DFT-r2SCAN predicts that the 193Ir Mössbauer spectrum of MoMn4Ir (F-43m) has a δ(Ir) relative to metallic Ir of 0.37 mm/s.
DFT-r2SCAN gives the 193Ir Mössbauer spectrum of La3IrAl3Sn2 (P-62m) a δ(Ir) relative to metallic Ir of 0.70 mm/s.
DFT-r2SCAN predicts that the 193Ir Mössbauer spectrum of TaMn4Ir (F-43m) has a δ(Ir) relative to metallic Ir of 0.20 mm/s.
r2SCAN+rVV10 gives the 193Ir Mössbauer spectrum of BaIrGeBi (P4/nmm) a δ(Ir) relative to metallic Ir of -0.44 mm/s.
DFT-r2SCAN predicts that the 193Ir Mössbauer spectrum of SrYIr4 (F-43m) has a δ(Ir) relative to metallic Ir of 1.13 mm/s.
DFT-r2SCAN predicts that the 193Ir Mössbauer spectrum of Zr2Cr3Ir (Cmcm) has a δ(Ir) relative to metallic Ir of 1.78 mm/s.
DFT-r2SCAN predicts that the 193Ir Mössbauer spectrum of CaRhIrP2 (C2/m) has a δ(Ir) relative to metallic Ir of -0.38 mm/s.
DFT-r2SCAN predicts that the 193Ir Mössbauer spectrum of 6H-perovskite Ba3BiIr2O9 has a δ(Ir) relative to metallic Ir of -0.50 mm/s.
r2SCAN+rVV10 predicts that the 193Ir Mössbauer spectrum of Ni3IrTe8 (C2/m) has a δ(Ir) relative to metallic Ir of -0.60 mm/s.
DFT-r2SCAN gives the 193Ir Mössbauer spectrum of ScRhIr6 (Fm-3m) a δ(Ir) relative to metallic Ir of 0.41 mm/s.
DFT-r2SCAN gives the 193Ir Mössbauer spectrum of IrPd5 (Cmmm) a δ(Ir) relative to metallic Ir of 0.00 mm/s.
DFT-r2SCAN predicts that the 193Ir Mössbauer spectrum of IrZn2Si (P63/mmc) has a δ(Ir) relative to metallic Ir of 0.56 mm/s.
DFT-r2SCAN gives the 193Ir Mössbauer spectrum of Zr4IrBi2 (I4/mcm) a δ(Ir) relative to metallic Ir of 2.06 mm/s.
DFT-r2SCAN predicts that the 193Ir Mössbauer spectrum of ZrNi4Ir (F-43m) has a δ(Ir) relative to metallic Ir of 0.40 mm/s and a ΔE_Q(Ir) of 0.00 mm/s.
r2SCAN+rVV10 gives the 193Ir Mössbauer spectrum of IrBrF2 (C2/m) a δ(Ir) relative to metallic Ir of -2.32 mm/s.
DFT-r2SCAN gives the 193Ir Mössbauer spectrum of IrSnAs (P21/c) a δ(Ir) relative to metallic Ir of -0.10 mm/s.
DFT-r2SCAN gives the 193Ir Mössbauer spectrum of NbIrCuGa (F-43m) a δ(Ir) relative to metallic Ir of 0.96 mm/s and a ΔE_Q(Ir) of 0.00 mm/s.
DFT-r2SCAN predicts that the 193Ir Mössbauer spectrum of RhIrZn4Si2 (P-6m2) has a δ(Ir) relative to metallic Ir of 0.57 mm/s.
DFT-r2SCAN predicts that the 193Ir Mössbauer spectrum of IrCu2Zn (I-4m2) has a δ(Ir) relative to metallic Ir of -0.44 mm/s.
DFT-r2SCAN gives the 193Ir Mössbauer spectrum of Co3IrPt4 (Pmma) a δ(Ir) relative to metallic Ir of -0.14 mm/s.
DFT-r2SCAN gives the 193Ir Mössbauer spectrum of Zr2IrZn (P21/m) a δ(Ir) relative to metallic Ir of 2.14 mm/s.
DFT-r2SCAN predicts that the 193Ir Mössbauer spectrum of LaIr2Zn2 (P4/mmm) has a δ(Ir) relative to metallic Ir of 1.31 mm/s.
DFT-r2SCAN predicts that the 193Ir Mössbauer spectrum of V2IrPd (P4/mmm) has a δ(Ir) relative to metallic Ir of 1.44 mm/s.
DFT-r2SCAN predicts that the 193Ir Mössbauer spectrum of LaIrPtSn2 (P4/nmm) has a δ(Ir) relative to metallic Ir of 0.18 mm/s.
DFT-r2SCAN predicts that the 193Ir Mössbauer spectrum of Ba3SmIr2O9 (P63/mmc) has a δ(Ir) relative to metallic Ir of -0.32 mm/s.
DFT-r2SCAN gives the 193Ir Mössbauer spectrum of La6RuIrPt2 (R3) a δ(Ir) relative to metallic Ir of 3.50 mm/s.
DFT-r2SCAN gives the 193Ir Mössbauer spectrum of TiMn3Ir2Al2 (P-4m2) a δ(Ir) relative to metallic Ir of 0.83 mm/s.
DFT-r2SCAN predicts that the 193Ir Mössbauer spectrum of U2Ir2In (P4/mbm) has a δ(Ir) relative to metallic Ir of 2.52 mm/s.
DFT-r2SCAN predicts that the 193Ir Mössbauer spectrum of SrIrF6 (C2/m) has a δ(Ir) relative to metallic Ir of -1.53 mm/s.
DFT-r2SCAN gives the 193Ir Mössbauer spectrum of V4CoIr4 (I4/mmm) a δ(Ir) relative to metallic Ir of 1.36 mm/s.
DFT-r2SCAN predicts that the 193Ir Mössbauer spectrum of Cu2FeIrO4 (P-3m1) has a δ(Ir) relative to metallic Ir of -1.98 mm/s.
r2SCAN+rVV10 gives the 193Ir Mössbauer spectrum of TaIrTe4 (Cm) a δ(Ir) relative to metallic Ir of -0.71 mm/s.